DFT results

HSE06 gives Pb4S2SeSn2Te3 [C2] (remark: doubtful) a hole mass (harmonic mean over directions) of 0.120 m_e.
r2SCAN gives RuPtO4 (ruthenium platinum oxide) [Cmmm] (P = 4 GPa) a volume of 10.5 Å³/atom.
SevenNet-0 (machine-learned potential) predicts that Ag2CdO4 (silver cadmium oxide) [I4_1/a] has a lowest optical phonon at the zone centre (negative if imaginary) of 76.63 cm⁻¹.
r2SCAN gives AgPbS2SeY [Cmcm] a lowest optical phonon at the zone centre (negative if imaginary) of -36.92 cm⁻¹.
PBEsol gives CdPt2Si2 (cadmium platinum silicide) [C2/m] an elastic Debye temperature of 288.8 K.
PET-OMat-S (machine-learned potential) gives PSb3Y4 [Cmmm] (fixed Sc4PSb3 cell) (remark: without LO-TO splitting) a highest zone-center phonon frequency of 289 cm-1.
r2SCAN predicts that LuNbO8Si2 [I-4] has a lowest optical phonon at the zone centre (negative if imaginary) of 157.9 cm⁻¹, a mean lattice thermal conductivity at 300 K of 10.77 W/(m K), a lattice thermal conductivity across the c axis at 300 K of 12.62 W/(m K), a lattice thermal conductivity along the c axis at 300 K of 7.076 W/(m K) and a mean lattice thermal conductivity at 300 K with a single isotope of each element of 10.79 W/(m K).
PET-OMat-S (machine-learned potential) predicts that Co5Pt [Cmmm] has a formation energy of -0.03 eV/atom.
r2SCAN predicts that C4Cr2SiZr [P3m1] (fixed TiCr2SiC4 cell) has a lowest optical phonon at the zone centre (negative if imaginary) of 83.77 cm⁻¹.
r2SCAN predicts that Zn2PtO4 (zinc platinum oxide) [Cmmm] has a mean electron effective mass of 0.31 m_e.
PET-OMAD-S (machine-learned potential) gives Rb4KH5 [R-3m] (remark: without LO-TO splitting) a highest zone-center phonon frequency of 769 cm-1.
PBEsol predicts that intermetallic Nb2W3Ta4 [P-3m1] (fixed Nb2W3Mo4 cell) has a density of states within about 0.2 eV of the Fermi level of 0.849 states/eV per atom.